{"formula": "cesium sodium indium chloride Cs₂NaInCl₆", "sg": "Fm3̄m", "xc": "r2SCAN", "G_Hill [GPa]": 13.26, "Young's modulus E in the Hill approximation [GPa]": 33.28, "c11 [GPa]": 43.56, "c12 [GPa]": 12.10, "c44 [GPa]": 11.83}
{"formula": "MgIn2S3", "sg": "P-3m1", "case": "on the lattice of MgY2S3", "xc": "PET-OMat-S (machine-learned potential)", "G_Hill [GPa]": 31.94, "Young's modulus E in the Hill approximation [GPa]": 83.85, "c11 [GPa]": 117.9, "c12 [GPa]": 50.71, "c13 [GPa]": 55.40, "c33 [GPa]": 112.9}
{"formula": "C₈H₁₀INO", "sg": "P1̄", "xc": "rVV10", "G_Hill [GPa]": 6.49, "Young's modulus E in the Hill approximation [GPa]": 17.24, "isotropic Poisson ratio (VRH)": 0.328}
{"formula": "barium tin oxide Ba₄Sn₃O₁₀", "sg": "I4/mmm", "xc": "SevenNet-0 (machine-learned potential)", "G_Hill [GPa]": 61.68, "Young's modulus E in the Hill approximation [GPa]": 156.6, "c11 [GPa]": 204.9, "c12 [GPa]": 63.93, "c13 [GPa]": 70.18, "c33 [GPa]": 199.6}